Q: What does RPBE ΔSCF on r2SCAN+rVV10 geometries give for a surface Mo atom (bonded to O and 10 Mo, and to O of the adsorbate; 1.2 Å below the adsorbate-free surface's top heavy atom; one of 2 alike) beside reacted Si(OEt)4 (split into C6H15O3Si (on Mo and O) and C2H5O (on Mo)) on Mo(110) surface with a 1/2 ML (2×1) oxygen overlayer in threefold sites (at a coverage of 0.89/nm²) (remark: its lab check passed, but had no case like this; other products may be lower)?
A: The E_B(Mo 3d5/2) (E_F = 0, calibrated to one experimental line) is 228.13 eV and the E_B(Mo 3d5/2) − E_B(substrate Mo 3d5/2) is 0.23 eV.